Calculated properties

## isolated neutral Y–Zr atom pair, lowest of the calculated electronic states
scalar-relativistic r²SCAN results
highest occupied orbital energy (0.7 Å apart): -4.97 eV
highest occupied orbital energy (0.8 Å apart): -4.88 eV
highest occupied orbital energy (0.9 Å apart): -4.91 eV
highest occupied orbital energy (1 Å apart): -4.91 eV
highest occupied orbital energy (1.1 Å apart): -4.50 eV
highest occupied orbital energy (1.2 Å apart): -4.17 eV

## isolated neutral Sr–Mo atom pair, lowest of the calculated electronic states
scalar-relativistic r²SCAN results
remark: the basis may hold a barely bound electron too tightly
highest occupied orbital energy (0.35 Å apart): -0.43 eV

## isolated neutral H–Ru atom pair, lowest of the calculated electronic states
scalar-relativistic r²SCAN results
highest occupied orbital energy (0.25 Å apart): -4.82 eV
highest occupied orbital energy (0.3 Å apart): -4.70 eV
highest occupied orbital energy (0.35 Å apart): -4.71 eV
highest occupied orbital energy (0.4 Å apart): -4.72 eV
highest occupied orbital energy (0.45 Å apart): -4.75 eV
highest occupied orbital energy (0.5 Å apart): -4.79 eV

## isolated neutral Mg–W atom pair, lowest of the calculated electronic states
scalar-relativistic r²SCAN results
highest occupied orbital energy (1.2 Å apart): -3.43 eV
highest occupied orbital energy (1.3 Å apart): -3.69 eV
highest occupied orbital energy (1.4 Å apart): -3.89 eV
highest occupied orbital energy (1.5 Å apart): -3.82 eV
highest occupied orbital energy (1.6 Å apart): -3.76 eV
highest occupied orbital energy (1.8 Å apart): -3.91 eV

## isolated neutral Sc–Ti atom pair, lowest of the calculated electronic states
scalar-relativistic r²SCAN results
highest occupied orbital energy (0.5 Å apart): -2.95 eV
highest occupied orbital energy (0.6 Å apart): -3.17 eV
highest occupied orbital energy (0.7 Å apart): -6.61 eV
highest occupied orbital energy (0.8 Å apart): -5.74 eV
highest occupied orbital energy (0.9 Å apart): -4.72 eV
highest occupied orbital energy (1 Å apart): -3.74 eV

## isolated neutral Cl–Ru atom pair, lowest of the calculated electronic states
scalar-relativistic r²SCAN results
highest occupied orbital energy (1.2 Å apart): -4.83 eV
highest occupied orbital energy (1.3 Å apart): -4.70 eV
highest occupied orbital energy (1.4 Å apart): -4.39 eV
highest occupied orbital energy (1.5 Å apart): -4.95 eV
highest occupied orbital energy (1.6 Å apart): -4.87 eV
highest occupied orbital energy (1.8 Å apart): -4.75 eV

## isolated neutral Cr–Co atom pair, lowest of the calculated electronic states
scalar-relativistic r²SCAN results
highest occupied orbital energy (1.8 Å apart): -3.44 eV
highest occupied orbital energy (2 Å apart): -3.51 eV

## an isolated pair of neutral P and Fe atoms, lowest electronic state found
scalar-relativistic r²SCAN results
highest occupied orbital energy (1.8 Å apart): -5.12 eV
highest occupied orbital energy (2 Å apart): -5.14 eV

## an isolated pair of neutral Ne and K atoms, lowest electronic state found
scalar-relativistic r²SCAN results
highest occupied orbital energy (2.6 Å apart): -2.47 eV
highest occupied orbital energy (2.8 Å apart): -2.49 eV
highest occupied orbital energy (3 Å apart): -2.51 eV

## isolated neutral Sr–Zr atom pair, lowest of the calculated electronic states
scalar-relativistic r²SCAN results
highest occupied orbital energy (1.3 Å apart): -4.04 eV
highest occupied orbital energy (1.4 Å apart): -3.75 eV
highest occupied orbital energy (1.5 Å apart): -3.22 eV
highest occupied orbital energy (1.6 Å apart): -2.85 eV
highest occupied orbital energy (1.8 Å apart): -2.50 eV
highest occupied orbital energy (2 Å apart): -2.49 eV

## isolated neutral Fe–Bi atom pair, lowest of the calculated electronic states
scalar-relativistic r²SCAN results
highest occupied orbital energy (0.35 Å apart): -3.64 eV
highest occupied orbital energy (0.4 Å apart): -3.36 eV
highest occupied orbital energy (0.45 Å apart): -3.54 eV
highest occupied orbital energy (0.5 Å apart): -3.45 eV
highest occupied orbital energy (0.6 Å apart): -4.12 eV
highest occupied orbital energy (0.7 Å apart): -4.42 eV

## isolated neutral Co–Br atom pair, lowest of the calculated electronic states
scalar-relativistic r²SCAN results
highest occupied orbital energy (0.6 Å apart): -6.05 eV
highest occupied orbital energy (0.7 Å apart): -5.58 eV
highest occupied orbital energy (0.8 Å apart): -6.02 eV
highest occupied orbital energy (0.9 Å apart): -5.84 eV
highest occupied orbital energy (1 Å apart): -5.14 eV
highest occupied orbital energy (1.1 Å apart): -5.40 eV

## isolated neutral Rb–Sr atom pair, lowest of the calculated electronic states
scalar-relativistic r²SCAN results
highest occupied orbital energy (0.7 Å apart): -2.83 eV
highest occupied orbital energy (0.8 Å apart): -2.82 eV
highest occupied orbital energy (0.9 Å apart): -2.90 eV
highest occupied orbital energy (1 Å apart): -3.09 eV
highest occupied orbital energy (1.1 Å apart): -3.07 eV
highest occupied orbital energy (1.2 Å apart): -3.22 eV

## an isolated pair of neutral Ba and Ta atoms, lowest electronic state found
scalar-relativistic r²SCAN results
highest occupied orbital energy (0.4 Å apart): -2.77 eV
highest occupied orbital energy (0.45 Å apart): -5.04 eV
highest occupied orbital energy (0.5 Å apart): -3.79 eV
highest occupied orbital energy (0.6 Å apart): -2.69 eV
highest occupied orbital energy (0.7 Å apart): -3.24 eV
highest occupied orbital energy (0.8 Å apart): -3.53 eV

## isolated neutral Ga–Tl atom pair, lowest of the calculated electronic states
scalar-relativistic r²SCAN results
highest occupied orbital energy (0.35 Å apart): -3.87 eV
highest occupied orbital energy (0.4 Å apart): -4.07 eV
highest occupied orbital energy (0.45 Å apart): -5.28 eV
highest occupied orbital energy (0.5 Å apart): -5.19 eV
highest occupied orbital energy (0.6 Å apart): -5.40 eV
highest occupied orbital energy (0.7 Å apart): -5.88 eV

## isolated neutral Be–Zn atom pair, lowest of the calculated electronic states
scalar-relativistic r²SCAN results
highest occupied orbital energy (1.4 Å apart): -4.35 eV
highest occupied orbital energy (1.5 Å apart): -4.19 eV
highest occupied orbital energy (1.6 Å apart): -4.05 eV
highest occupied orbital energy (1.8 Å apart): -4.20 eV
highest occupied orbital energy (2 Å apart): -4.33 eV
highest occupied orbital energy (2.2 Å apart): -4.48 eV

## isolated neutral Rb–Cs atom pair, lowest of the calculated electronic states
scalar-relativistic r²SCAN results
highest occupied orbital energy (1.4 Å apart): -2.84 eV
highest occupied orbital energy (1.5 Å apart): -2.83 eV
highest occupied orbital energy (1.6 Å apart): -2.92 eV
highest occupied orbital energy (1.8 Å apart): -2.79 eV
highest occupied orbital energy (2 Å apart): -2.67 eV
highest occupied orbital energy (2.2 Å apart): -2.61 eV

## an isolated pair of neutral Fe and Hf atoms, lowest electronic state found
scalar-relativistic r²SCAN results
highest occupied orbital energy (1.3 Å apart): -3.83 eV
highest occupied orbital energy (1.4 Å apart): -3.95 eV
highest occupied orbital energy (1.5 Å apart): -4.08 eV
highest occupied orbital energy (1.6 Å apart): -4.23 eV
highest occupied orbital energy (1.8 Å apart): -3.51 eV

## isolated neutral Br–Sn atom pair, lowest of the calculated electronic states
scalar-relativistic r²SCAN results
highest occupied orbital energy (0.3 Å apart): -3.52 eV
highest occupied orbital energy (0.35 Å apart): -2.28 eV
highest occupied orbital energy (0.4 Å apart): -2.13 eV
highest occupied orbital energy (0.45 Å apart): -2.94 eV
highest occupied orbital energy (0.5 Å apart): -2.48 eV
highest occupied orbital energy (0.6 Å apart): -3.08 eV

## isolated neutral B–Tc atom pair, lowest of the calculated electronic states
scalar-relativistic r²SCAN results
highest occupied orbital energy (0.9 Å apart): -3.81 eV
highest occupied orbital energy (1 Å apart): -3.70 eV
highest occupied orbital energy (1.1 Å apart): -4.56 eV
highest occupied orbital energy (1.2 Å apart): -5.15 eV
highest occupied orbital energy (1.3 Å apart): -5.17 eV
highest occupied orbital energy (1.4 Å apart): -5.06 eV

## an isolated pair of neutral F and I atoms, lowest electronic state found
scalar-relativistic r²SCAN results
highest occupied orbital energy (0.5 Å apart): -4.13 eV
highest occupied orbital energy (0.6 Å apart): -3.89 eV
highest occupied orbital energy (0.7 Å apart): -3.41 eV
highest occupied orbital energy (0.8 Å apart): -4.86 eV
highest occupied orbital energy (0.9 Å apart): -5.71 eV
highest occupied orbital energy (1 Å apart): -5.42 eV

## isolated neutral Cd–Te atom pair, lowest of the calculated electronic states
scalar-relativistic r²SCAN results
highest occupied orbital energy (0.35 Å apart): -5.52 eV
highest occupied orbital energy (0.4 Å apart): -5.58 eV
highest occupied orbital energy (0.45 Å apart): -5.66 eV
highest occupied orbital energy (0.5 Å apart): -5.38 eV
highest occupied orbital energy (0.6 Å apart): -4.00 eV
highest occupied orbital energy (0.7 Å apart): -3.01 eV

## isolated neutral H–V atom pair, lowest of the calculated electronic states
scalar-relativistic r²SCAN results
highest occupied orbital energy (0.6 Å apart): -3.04 eV
highest occupied orbital energy (0.7 Å apart): -3.26 eV
highest occupied orbital energy (0.8 Å apart): -3.51 eV
highest occupied orbital energy (0.9 Å apart): -3.75 eV
highest occupied orbital energy (1 Å apart): -3.84 eV
highest occupied orbital energy (1.1 Å apart): -3.94 eV

## an isolated pair of neutral Ag and La atoms, lowest electronic state found
scalar-relativistic r²SCAN results
highest occupied orbital energy (0.35 Å apart): -2.70 eV
highest occupied orbital energy (0.4 Å apart): -3.40 eV
highest occupied orbital energy (0.45 Å apart): -5.27 eV
highest occupied orbital energy (0.5 Å apart): -5.45 eV
highest occupied orbital energy (0.6 Å apart): -4.88 eV
highest occupied orbital energy (0.7 Å apart): -4.03 eV

## isolated neutral Li–Si atom pair, lowest of the calculated electronic states
scalar-relativistic r²SCAN results
highest occupied orbital energy (1.2 Å apart): -4.50 eV
highest occupied orbital energy (1.3 Å apart): -4.32 eV
highest occupied orbital energy (1.4 Å apart): -3.96 eV
highest occupied orbital energy (1.5 Å apart): -4.15 eV
highest occupied orbital energy (1.6 Å apart): -4.33 eV
highest occupied orbital energy (1.8 Å apart): -4.59 eV

## an isolated pair of neutral H and Ti atoms, lowest electronic state found
scalar-relativistic r²SCAN results
highest occupied orbital energy (0.05 Å apart): -3.05 eV
highest occupied orbital energy (0.07 Å apart): -3.23 eV
highest occupied orbital energy (0.1 Å apart): -3.49 eV
highest occupied orbital energy (0.125 Å apart): -3.58 eV
highest occupied orbital energy (0.15 Å apart): -3.44 eV
highest occupied orbital energy (0.2 Å apart): -3.56 eV

## an isolated pair of neutral Cl and Tl atoms, lowest electronic state found
scalar-relativistic r²SCAN results
highest occupied orbital energy (0.3 Å apart): -4.06 eV
highest occupied orbital energy (0.35 Å apart): -2.30 eV
highest occupied orbital energy (0.4 Å apart): -3.30 eV
highest occupied orbital energy (0.45 Å apart): -3.06 eV
highest occupied orbital energy (0.5 Å apart): -2.38 eV
highest occupied orbital energy (0.6 Å apart): -2.71 eV

## isolated neutral Cd–Cs atom pair, lowest of the calculated electronic states
scalar-relativistic r²SCAN results
highest occupied orbital energy (1.4 Å apart): -2.55 eV
highest occupied orbital energy (1.5 Å apart): -2.53 eV
highest occupied orbital energy (1.6 Å apart): -2.49 eV
highest occupied orbital energy (1.8 Å apart): -2.37 eV
highest occupied orbital energy (2 Å apart): -2.22 eV
highest occupied orbital energy (2.2 Å apart): -2.07 eV

## isolated neutral K–Pt atom pair, lowest of the calculated electronic states
scalar-relativistic r²SCAN results
highest occupied orbital energy (2.2 Å apart): -4.05 eV

## an isolated pair of neutral Si and Tl atoms, lowest electronic state found
scalar-relativistic r²SCAN results
highest occupied orbital energy (0.25 Å apart): -3.70 eV
highest occupied orbital energy (0.3 Å apart): -3.48 eV
highest occupied orbital energy (0.35 Å apart): -2.78 eV
highest occupied orbital energy (0.4 Å apart): -2.35 eV
highest occupied orbital energy (0.45 Å apart): -2.14 eV
highest occupied orbital energy (0.5 Å apart): -2.09 eV

## an isolated pair of neutral Na and W atoms, lowest electronic state found
scalar-relativistic r²SCAN results
highest occupied orbital energy (0.6 Å apart): -4.33 eV
highest occupied orbital energy (0.7 Å apart): -3.96 eV
highest occupied orbital energy (0.8 Å apart): -3.54 eV
highest occupied orbital energy (0.9 Å apart): -3.42 eV
highest occupied orbital energy (1 Å apart): -2.55 eV
highest occupied orbital energy (1.1 Å apart): -3.13 eV

## isolated neutral O–Cs atom pair, lowest of the calculated electronic states
scalar-relativistic r²SCAN results
highest occupied orbital energy (0.5 Å apart): -2.76 eV
highest occupied orbital energy (0.6 Å apart): -3.31 eV
highest occupied orbital energy (0.7 Å apart): -3.05 eV
highest occupied orbital energy (0.8 Å apart): -2.75 eV
highest occupied orbital energy (0.9 Å apart): -2.56 eV
highest occupied orbital energy (1 Å apart): -2.51 eV